DFT results

## amorphous HfO$_2$ with 6.7×10¹⁴ OH/cm², reaction [C6H4N3]* + HfCp(NMe2)3 → NMe2* + [C6H4N3]Hf(C5H5)(NMe2)2* (HfCp(NMe2)3 = (cyclopentadienyl)tris(dimethylamido)hafnium) at a full inhibitor layer of benzotriazole (bound by benzotriazole + OH* → C6H4N3* + H2O; 4.2 per nm²), 1.19 nm² cell, gas at 10 Pa
transition-state theory on optB88-vdW//r2SCAN+rVV10 results
remark: not checked against measurements; a higher saddle may lie on the way; a product has no bond to the surface, and might desorb; from a constrained structure, not a true saddle; one patch of a glass that a learned potential made; with estimated vibrations
log10 of the net rate per site in s⁻¹, ignoring competing reactions (150 °C): -27.6
log10 of the net rate per site in s⁻¹, ignoring competing reactions (250 °C): -23.7
log10 of the net rate per site in s⁻¹, ignoring competing reactions (350 °C): -21.0